DFT results

formula; system; functional; remark; second-order elastic constant C11 [GPa]; second-order elastic constant C22 [GPa]; second-order elastic constant C33 [GPa]; second-order elastic constant C23 [GPa]; second-order elastic constant C13 [GPa]; second-order elastic constant C12 [GPa]
polar orthorhombic (Pca21) ZrO2 with C on 6.25% of the cation sites; stress-free, one quasi-random Zr30C2O64 cell, single domain, axis 1 the long one and 3 along the polarization as counted from fluorite; r²SCAN+rVV10; not checked against measurements; 338; 353; 365; 123; 111; 128